the Zr-Cu-Ga compound Zr6CuGa in Pm-3 was studied in TM, where its ΔHf equals -0.17 eV atom⁻¹.
Within MACE-MPA-0 (machine-learned potential), Na2CdSnSe2S2 in C2 is found to have a ΔHf of -0.78 eV atom⁻¹.
VRhGe in F-43m was studied in PET-OMat-S (machine-learned potential), where its ΔHf equals -0.40 eV atom⁻¹.
Within r²SCAN, the V-Ir-Rh compound VIr2Rh in P4/mmm is found to have a ΔHf of -0.50 eV atom⁻¹.
Within r²SCAN, In6PAs3Sb2 in P3m1 is found to have a ΔHf of -0.30 eV atom⁻¹.
hafnium indium boride (Hf3InB) in Pm-3m was studied in r2SCAN+SOC, where its ΔHf equals -0.45 eV atom⁻¹.
the W-Co-In compound WCo3In2 in P4/mmm was studied in PET-OMat-S (machine-learned potential), where its ΔHf equals 0.14 eV atom⁻¹.
Within PET-OMat-S (machine-learned potential), the Ca-Zn-Al compound CaZn2Al2 in P4/nmm is found to have a ΔHf of -0.26 eV atom⁻¹.
Within SG4, V4TiC4 in I4/m is found to have a ΔHf of -0.67 eV atom⁻¹.
FePSe in Pmn2_1 was studied in HSE, where its ΔHf equals -0.21 eV atom⁻¹.
Al3B2As4Sb in R3m was studied in r²SCAN, where its ΔHf equals -0.06 eV atom⁻¹.
Within MACE-MPA-0 (machine-learned potential), LaSc3O6 in R3 is found to have a ΔHf of -3.63 eV atom⁻¹.
HfTeH2 in R3m was studied in PET-MAD-S 1.6 (machine-learned potential), where its ΔHf equals -0.57 eV atom⁻¹.
Within SCAN, MgSnTe2 in P3m1 is found to have a ΔHf of -0.55 eV atom⁻¹.
Within r²SCAN, barium platinum telluride (BaPtTe) in I4_1md is found to have a ΔHf of -1.28 eV atom⁻¹.
Within GGA-PBEsol, Ba2CrNbSO5 in I4mm (remark: not the ground state) is found to have a ΔHf of -2.44 eV atom⁻¹.
Mn5S2Te3 in R3m was studied in r²SCAN (remark: not the ground state), where its ΔHf equals -0.70 eV atom⁻¹.
Sr3BrCl5 in Amm2 was studied in PET-OMat-S (machine-learned potential), where its ΔHf equals -2.57 eV atom⁻¹.
the Lu-Ir compound LuIr2 in Fd-3m was studied in rMS-RPBEl, where its ΔHf equals -0.79 eV atom⁻¹.
Within RPA@r2SCAN, SnTeHBr in R3m is found to have a ΔHf of 0.04 eV atom⁻¹.
Within MACE-MPA-0 (machine-learned potential), SrCu3SO3 in Pm is found to have a ΔHf of -0.98 eV atom⁻¹.
Cd4Br3Cl5 in Pm was studied in HSE06+D3(BJ), where its ΔHf equals -1.26 eV atom⁻¹.
Cs2RbSbF6 in Fm-3m was studied in HSE, where its ΔHf equals -2.63 eV atom⁻¹.
the Sc-Ni-Ag compound Sc2NiAg in P4/mmm was studied in vdW-DF-cx (remark: doubtful: it includes the strain energy of another functional's geometry), where its ΔHf equals -0.39 eV atom⁻¹.